formula & space group & system & functional & remark & result \\
\hline
cesium chromium bromide Cs$_3$Cr$_2$Br$_9$ & P6$_3$/mmc, hexagonal & (0001) surface, Cs-terminated, with 3 Br beneath & r2SCAN+U+rVV10 & - & γ$_{surf}$ 0.18 J/m² \\
CdSb2F8 & C2/m & - & r2SCAN+rVV10 & - & E$_{exfol}$ 23.5 meV/Å²; exfoliation energy 73 meV per atom; exfoliation energy without layer relaxation 30.1 meV/Å²; IE (monolayer) 7.03 eV \\
A-type lanthana & - & (10$\bar{1}$0) surface, terminated by a half-occupied layer of O, with LaO beneath & r2SCAN & - & unoccupied surface-state depth (E$_c$ − E$_{ss}$) 0.66 eV; direction-averaged surface stress (tensile positive) -0.5 N/m \\
bismuth oxyselenide (Bi$_2$O$_2$Se) & C2/c, monoclinic & Sn$_\text{Bi}$, Δμ at the growth limit of lowest defect ΔH$_f$ & r2SCAN+rVV10 with HSE06 band edges & - & E$_{form}$ at the VBM (q = +1) 0.64 eV; E$_{form}$ at the VBM (q = 0) 1.95 eV; E$_{form}$ at the VBM (q = -1) 2.97 eV \\
zinc-blende boron arsenide & - & Si$_\text{B}$–C$_\text{As}$ complex & HSE06 & - & defect magnetic moment μ in the q = 0 state 0 μ_B \\
Mo0.95Ru0.05S2 & R3m & random alloy & HSE06 & - & calculated E$_{gap}$ 1.03 eV \\
Ag2MgGeO4 & I-4 & Ag vacancy, site 2c at 0 0.5 0.25 & r2SCAN with HSE06 band edges & further charges may be stable & unpaired-spin count for q = 0 1; unpaired-spin count for q = -1 0.00 \\
indium gallium nitride InGa$_2$N$_3$ & Cmc2$_1$, orthorhombic & Ga$_\text{In}$, chemical potential limit: equilibrium with host decomposition phases & r2SCAN with HSE06 band edges & - & defect formation energy E^f for a mid-gap Fermi level 0.23 eV \\
iron digermanide (FeGe$_2$) & Fm$\bar{3}$m, cubic & (111) surface, Ge-terminated, with Fe beneath & r2SCAN & - & magnetic moment within the atomic spheres of the uppermost Fe atoms 2.46 μ_B \\
BeZnSi$_2$As$_4$ & I$\bar{4}$, tetragonal & C$_\text{As}$, Δμ at the growth limit of lowest defect ΔH$_f$ & r2SCAN with HSE06 band edges & - & defect formation energy E^f for a mid-gap Fermi level 1.63 eV \\
intermetallic Ca$_2$Pd$_2$In & C2/c, monoclinic & (001) surface, terminated by a half-occupied layer of In, with Ca beneath & r2SCAN & - & work function φ 3.18 eV \\
Ba2CaC6O6N6 & R-3 & Li on Ca's site & r2SCAN with HSE06 band edges & further charges may be stable & (0/-) charge transition level above the VBM 1.15 eV; (0/-) charge transition level below the CBM 4.88 eV \\
GaS & R-3m & (0001) surface, ending in S over Ga, from the bulk band edges & HSE06 & - & electron affinity 3.65 eV \\
AlB2-type yttrium disilicide & - & Au as a dilute alloying solute & r2SCAN & it replaces Si; with a chemical potential of 0.0 eV for the replaced atom & solution energy relative to the elemental solute -1.86 eV \\
thortveitite-type manganese pyroarsenate & - & (001) surface, terminated by a half-occupied layer of Mn, with 2 O beneath & r2SCAN+U & - & direction-averaged surface stress (tensile positive) -0.7 N/m \\
CuS$_2$Br & P2$_1$/c, monoclinic & - & r2SCAN+rVV10 & - & layer thickness between outermost atomic planes 3.17 angstrom; interlayer spacing in the crystal 5.22 angstrom; minimum interlayer atom–atom distance 3.68 angstrom \\